Simulation summary

DFT (PBE) gives Ge1 Hf1 O4 (Cmmm) a lattice constant a of 6.549 Å, a lattice constant b of 6.692 Å, a lattice constant c of 3.070 Å, a density of 7.779 g/cm³, a mean distance to the nearest neighbour of 1.952 Å and a shortest distance between two atoms of 1.905 Å. DFT (PBE) gives Be3 Cd1 S2 Te2 (R3m) a lattice constant a of 3.918 Å, a lattice constant c of 38.64 Å, a density of 4.449 g/cm³, a mean distance to the nearest neighbour of 2.323 Å and a shortest distance between two atoms of 2.076 Å. DFT (PBEsol) gives Mg2GeSiN4 (Pc) a lattice constant a of 5.086 Å, a lattice constant b of 5.387 Å, a lattice constant c of 8.275 Å, a density of 3.806 g/cm³, a mean distance to the nearest neighbour of 1.843 Å and a β of the conventional cell of 127.8 °. DFT (r2SCAN) predicts that a F atom occupying an O lattice site (next to 3 In and 1 Zn) in In4 Mg1 O8 Zn1 (F$\bar{4}$3m) (12.5% F) has a lattice constant a of 9.069 Å, a mean distance from the doped site to its 4 nearest neighbours of 2.336 Å and a change in volume per atom of 4.113 %.